Crystal, Method, Shortest C–Mo bond length between adsorbate and surface [Å], Shortest O–Mo bond length between adsorbate and surface [Å], Maximum C-C bond length within the adsorbate [Å], C-O bond length of the adsorbed species [Å]
CH2CHC(O)CCHC adsorbed on Mo(110), rev-vdW-DF2, 2.01, 2.11, 1.49, 1.37